First-principles data

Calculations on a pair made of lanthanum at the zirconium position and lanthanum at the hafnium position in HZO (HfZrO₄) (Pc, No. 7) (an ordered alloy) with PBE0 (remark: the host may rearrange around La_Hf–La_Zr(+1); the host may rearrange around La_Hf(+1)) yield a binding energy for (La_{Hf}–La_{Zr})⁺ formed from La_{Hf}⁺ + La_{Zr}⁰ (energy cost of separating the pair) of 0.84 eV.

With r²SCAN with HSE06 band edges, we obtain for Al on Zr's site in Pb2ZrTiO6 (P4mm) an emission FWHM at 300 K for electron capture in charge state 0 of 0.58 eV.

Calculations on the (111) face of MnV₄Se₈ (F4̄3m, No. 216) (V-terminated, with 3 Se beneath, from the bulk band edges) with HSE06 yield an E_vac − E_CBM of 3.4 eV.

With r2SCAN, we obtain for the (101̄0) face of Y₃Mg₃PtZn₂ (P6̄2m, No. 189) (Y-terminated, with Zn beneath) a vacuum work function of 3.0 eV.

With r²SCAN+rVV10, we obtain for the (02-21) surface of RhTe6Br3 (R-3c) (ending in 2 Te over Te, from the bulk band edges) an IP of 6.0 eV.

Calculations on magnesium at the lithium position in cation-ordered rock-salt lithium orthoniobate with r²SCAN with HSE06 band edges (remark: further charges may be stable) yield a zero-phonon line for hole capture in charge state 0 of 4.31 eV, a relaxation energy for hole capture in charge state 0 of 1.03 eV, a mean phonon energy Eph for capture of a hole by the 0 charge state of 76 meV, a lower-bound estimate of the Huang–Rhys parameter S for hole trapping in charge state 0 of 13.5, a classical activation barrier to radiationless hole capture at a centre of charge 0 of 2.61 eV and an emission maximum assuming radiative hole capture by a center of charge 0 of 3.28 eV.

Calculations on gold at the hafnium position in monoclinic hafnia (P2₁/c, No. 14) with DD-RSH-CAM yield a zero-phonon line for hole capture in charge state -2 of 3.66 eV, a relaxation energy for hole capture in charge state -2 of 1.38 eV, a mean phonon energy Eph for capture of a hole by the -2 charge state of 64 meV, a lower-bound estimate of the Huang–Rhys parameter S for hole trapping in charge state -2 of 21.6, a classical activation barrier to radiationless hole capture at a centre of charge -2 of 0.94 eV and an emission maximum assuming radiative hole capture by a center of charge -2 of 2.28 eV.

With r2SCAN, we obtain for the (101̄4) face of nine-layer rhombohedral barium ruthenate (Ru-terminated, with 2 O beneath, from the bulk band edges) an E_vac − E_CBM of 4.1 eV.

With r²SCAN+rVV10, we obtain for the (001) surface of Cd4TeSe2S (I-42m) (ending in half a plane of Cd over TeS, from the bulk band edges) an IP of 5.5 eV.

With HSE06, we obtain for a pair made of silicon at the indium position and aluminum at the indium position in cubic indium(III) oxide an E(+/2+) - E_VBM of 0.76 eV and an E_CBM - E(+/2+) of 1.85 eV.

Calculations on the Ni_Si + Si_Ni antisite pair in Ta₃Ni₂Si (Fd3̄m, No. 227) (charge: 0) with r2SCAN yield an energy required to interchange two atoms on nearby lattice sites of 1.08 eV.

With r2SCAN, we obtain for the (112) surface of ZnSO4 (Cmcm) (ending in O over O and O) a displacement of surface oxygen atoms away from the middle of the slab of -0.04 angstrom.

With r²SCAN+rVV10 with HSE06 band edges, we obtain for arsenic at the sulfur position in zinc phosphorus trisulfide (Zn₂P₂S₆) (C2/m, No. 12) (site 8j at 0.25 0.33 0.25) (remark: further charges may be stable) a no-phonon line energy for electron trapping by the defect in charge state 0 of 1.95 eV, a lattice relaxation energy for electron capture by the 0 charge state of 0.45 eV, an average phonon energy for electron capture in charge state 0 of 34 meV, a HR factor S, lower limit (e⁻ capture, charge state 0) of 13.0, a classical barrier for nonradiative electron capture in the 0 charge state of 1.27 eV and a free-to-bound emission peak (radiative electron capture, initial q = 0) of 1.51 eV.

Calculations on chlorine at the sulfur position in Ag₃NbS₄ (P4̄3m, No. 215) with r²SCAN+rVV10 with HSE06 band edges yield a spectral width of the emission at T = 300 K (h⁺ capture, initial q = 0) of 0.31 eV.

Calculations on the (101̄) face of C₁₃H₁₃AgN₄O₃S (P1̄, No. 2) (terminated by 2 H, with C₂H and C₃H beneath, from the bulk band edges) with HSE06 yield an IP of 5.8 eV.

With r²SCAN with HSE06 band edges, we obtain for nickel at the vanadium position in calcium pyrovanadate (Ca₂V₂O₇) (C2/m, No. 12) (in the growth that favours it most) an energy of formation for net charge -3 with the electron chemical potential at the VBM of 12.79 eV.

With r2SCAN, we obtain for N migration by the vacancy mechanism in ZrO2 (monoclinic, on O's site, paired with a vacancy of O, charge -1) (remark: this method missed its lab check) a barrier height for migration in the [0 1 0] direction of 2.69 eV.

Calculations on the (001) face of C₈H₁₂MgN₂O₈ (P2₁/c, No. 14) (terminated by a half-occupied layer of O, with H, 2 H, O, C, CHO, CH₂N, MgC₂O₂, CH₂N, CHO, C, O, 2 H, H, 2 O and H beneath, from the bulk band edges) with r²SCAN+rVV10 yield an IP of 7.1 eV.

Calculations on O vacancy in Al11O15N (P1) (site 1a at 0.5 1.0 0.25, in the growth that favours it most) with r²SCAN with HSE06 band edges (remark: further charges may be stable) yield an energy of formation for net charge +2 with the electron chemical potential at the VBM of -4.06 eV, an energy of formation for net charge +1 with the electron chemical potential at the VBM of -1.58 eV and an energy of formation for net charge 0 with the electron chemical potential at the VBM of 1.49 eV.

Calculations on the (110) face of MnCoRhGa (F4̄3m, No. 216) (MnCoRhGa-terminated, with MnCoRhGa beneath) with r2SCAN yield a vacuum work function of 4.7 eV.

Calculations on N on O's site in ZnO2 (Pa-3) with r²SCAN with HSE06 band edges yield a no-phonon line energy for electron trapping by the defect in charge state 0 of 2.38 eV, a lattice relaxation energy for electron capture by the 0 charge state of 1.09 eV, an average phonon energy for electron capture in charge state 0 of 84 meV, a HR factor S, lower limit (e⁻ capture, charge state 0) of 13.0, a classical barrier for nonradiative electron capture in the 0 charge state of 0.38 eV and a free-to-bound emission peak (radiative electron capture, initial q = 0) of 1.29 eV.

With r²SCAN with HSE06 band edges, we obtain for nickel at the gallium position in ZB gallium arsenide a number of unpaired electrons (q = -1) of 2 and a number of unpaired electrons (q = -2) of 1.

With r²SCAN+rVV10 with HSE06 band edges, we obtain for a hydrogen interstitial defect in MgCd₇Te₈ (F4̄3m, No. 216) (in the growth that favours it most) a formation energy (EF = Eg/2) of 1.99 eV.

Calculations on a randomly mixed alloy of Si₂.₂₇₈Ge₀.₇₂₂N₄ (P6₃/m, No. 176) with r2SCAN yield a ΔHf of -1.0 eV per atom.